{"compound": "Ca2ZrO4", "space_group": "Pbam", "method": "DFT-PBEsol", "remark": "without LO-TO splitting", "highest phonon wavenumber at q = 0 (without LO–TO splitting) [cm⁻¹]": 640}
{"compound": "ordered GaAs0.5Sb0.5", "space_group": "Cm", "system": "-1.5% [100] uniaxial strain", "method": "DFT-PBEsol", "volume [Å3/atom]": 25.3}
{"compound": "ordered Ba0.25Sr0.5Ca0.25Te", "space_group": "P2/m", "method": "PET-OMAD-S+D3(BJ) (machine-learned potential)", "arithmetic mean of the Voigt and Reuss shear moduli [GPa]": 22.83, "VRH Young's modulus [GPa]": 57.35, "Poisson's ratio from the Hill-averaged bulk and shear moduli": 0.256, "longitudinal wave velocity of the polycrystalline aggregate [km/s]": 3.669, "speed of sound (shear waves, polycrystal) [km/s]": 2.101, "θ_D from elastic constants [K]": 213.2}
{"compound": "BaSr2LaO4", "space_group": "Cm", "method": "DFT-r2SCAN", "electronic DOS in a window of about ±0.4 eV centered on the Fermi energy [states/eV per atom]": 0.220, "frequency of the highest optical mode at Γ in the computed cell [cm⁻¹]": 367.6, "ΔE_mix vs. C2/m Ba3LaO4 and C2/m Sr3LaO4 [meV/atom]": 2.270}
{"compound": "Na2ZnSnTe4", "space_group": "I-4", "method": "GAM", "effective mass of electrons [m_e]": 0.22}
{"compound": "Ta2NbN3", "space_group": "P-62c", "method": "HSE03+SOC", "theoretical band gap E_g [eV]": 0.00}
{"compound": "Sc3Ag2", "space_group": "P-3m1", "method": "SCAN", "electronic DOS in a window of about ±0.2 eV centered on the Fermi energy [states/eV per atom]": 0.922}
{"compound": "K2AgSbO4", "space_group": "I-4", "system": "under biaxial strain of -2% in the (001) plane", "method": "DFT (LDA)", "E_strain [meV/atom]": 3.460, "⟨σ_∥⟩ (tension positive) [GPa]": -1.429}
{"compound": "Al3BP3N", "space_group": "Pmm2", "method": "DFT-HSE06", "volume [Å3/atom]": 15.5}
{"compound": "ordered In0.5Al0.5Sb", "space_group": "P-4m2", "system": "under biaxial strain of -0.8% in the (001) plane", "method": "DFT-r2SCAN", "lowest optical-branch frequency at the BZ center (negative for an imaginary mode) [cm⁻¹]": 38.68}
{"compound": "Sr3Ga2SnPb", "space_group": "Imm2", "method": "MS-PBEl", "volume [Å3/atom]": 32.2}
{"compound": "V5Mo", "space_group": "C2/m", "method": "HISS", "remark": "doubtful: it relaxed to a cell whose proportions differ from the given one's by over 8%", "theoretical band gap E_g [eV]": 0.00}
{"compound": "Ta2WVC4", "space_group": "Cmmm", "method": "MACE-MPA-0 (machine-learned potential)", "arithmetic mean of the Voigt and Reuss shear moduli [GPa]": 176.6, "VRH Young's modulus [GPa]": 454.1, "Poisson's ratio from the Hill-averaged bulk and shear moduli": 0.286, "longitudinal wave velocity of the polycrystalline aggregate [km/s]": 6.797, "speed of sound (shear waves, polycrystal) [km/s]": 3.722, "θ_D from elastic constants [K]": 564.3}
{"compound": "In8SnPb", "space_group": "C2/m", "method": "HSE12s", "electronic DOS in a window of about ±0.2 eV centered on the Fermi energy [states/eV per atom]": 0.405}
{"compound": "ordered In0.75Ga0.25Se0.5S0.5", "space_group": "R3m", "system": "uniaxial [11-20] strain of +3%, laterally clamped", "method": "HSE06+D3(BJ)", "theoretical minimum direct band gap [eV]": 1.234, "E_strain [meV/atom]": 5.998, "uniaxial tensile stress (negative in compression) [GPa]": 2.439}
{"compound": "SrCu2SiAs", "space_group": "I4mm", "method": "DFT-r2SCAN", "calculated density [g/cm³]": 5.905, "average nearest-neighbor distance [Å]": 2.569, "unit cell dimension a [Å]": 4.187, "lattice parameter c [Å]": 10.19, "average of the 4 shortest interatomic distances from the Cu site [Å]": 2.468}